Calculated properties

Within r2SCAN+rVV10, a neutral Pt vacancy in Fr2PtH4 in I4/mmm (28-atom cell, from the pure elements) is found to have a formation energy of 4.89 eV. Al6AsSb5 in C2, #5 was studied in hybrid DFT (HSE06), where its separation of the closest pair of atoms equals 2.497 Å. Within DFT (r2SCAN), Mg2RhAu in P4/mmm, #123 is found to have an a-axis lattice constant of 3.239 Å and a c-axis lattice parameter of 6.073 Å. Sc4Ru3Pd in P4/mmm, #123 was studied in DFT (r2SCAN), where its a-axis lattice constant equals 4.535 Å and its c-axis lattice parameter equals 6.442 Å. Within DFT-PBEsol, the (100) DyCu2Si2 surface in I4/mmm, #139 (film thickness 7.8 Å) is found to have a D(E) averaged from about 0.2 eV below to about 0.2 eV above EF of 1.679 states/eV per atom, a spin polarization P close to the Fermi level of -75.51 % and a largest local spin magnetic moment μ_spin of 4.741 Bohr magnetons. Within r2SCAN+SOC, the (100) HfZr2Ga2 surface in P4/mbm, #127 (film thickness 3.6 Å) (remark: doubtful: it includes the strain energy of another functional's geometry) is found to have a surface energy σ of 2.25 J/m². A neutral Ge vacancy in Zr3Ge2SiN8 in Imm2, #44 (28-site supercell, all Δμ = 0 relative to the elemental phases) was studied in DFT (LDA) (remark: doubtful: it includes the strain energy of another functional's geometry), where its formation energy equals 3.06 eV. Within DFT (r2SCAN), LaPdSn in P-62m, #189 is found to have a volume per atom of 24.0 Å3/atom.